- MnVSb2O8 [Cmmm]: r2SCAN+U formation energy per atom -1.94 eV atom⁻¹
- monoclinic LiSrInAs2 [C2/m]: r2SCAN+rVV10 formation energy per atom -0.86 eV atom⁻¹
- monoclinic KAgHgBr4 [P21/m]: r2SCAN+rVV10 formation energy per atom -0.88 eV atom⁻¹
- monoclinic U6CN5 [C2/m]: DFT (r2SCAN) formation energy per atom -1.31 eV atom⁻¹
- tetragonal Ag2IrF6 [P42/mnm]: DFT (r2SCAN) formation energy per atom -1.49 eV atom⁻¹
- trigonal V4Cr2Mn3 [P-3m1]: DFT (r2SCAN) formation energy per atom -0.11 eV atom⁻¹
- orthorhombic Rb2GdF5 [Pnma]: DFT (r2SCAN) formation energy per atom -3.70 eV atom⁻¹
- orthorhombic Na2CuAlP2 [Ibam]: DFT (r2SCAN) formation energy per atom -0.58 eV atom⁻¹